With DFT-PBEsol, we obtain for C atoms dispersed at random in the lattice interstices of NiSi2 (Fm-3m, no. 225) (5.8 defects per 100 lattice sites) (remark: many defects may have changed form on relaxing; not fully relaxed) a smallest nearest-neighbour separation between carbon atoms of 2.62 angstrom, a minimum interatomic distance r_min for C-Ni pairs of 1.89 angstrom, a minimum interatomic distance r_min for C-Si pairs of 1.79 angstrom, a smallest nearest-neighbour separation between nickel atoms of 2.47 angstrom, a minimum interatomic distance r_min for Ni-Si pairs of 2.18 angstrom and a smallest nearest-neighbour separation between silicon atoms of 2.36 angstrom.

With DFT-PBEsol, we obtain for C atoms dispersed at random in the lattice interstices of WSi2 (I4/mmm, no. 139) (12.2 defects per 100 lattice sites) (remark: the interstitials may not be on their most stable site; a cell changed shape, which a film might not allow) a smallest nearest-neighbour separation between carbon atoms of 2.59 angstrom, a minimum interatomic distance r_min for C-W pairs of 1.92 angstrom, a minimum interatomic distance r_min for C-Si pairs of 1.82 angstrom, a smallest nearest-neighbour separation between tungsten atoms of 2.90 angstrom, a minimum interatomic distance r_min for W-Si pairs of 2.38 angstrom and a smallest nearest-neighbour separation between silicon atoms of 2.39 angstrom.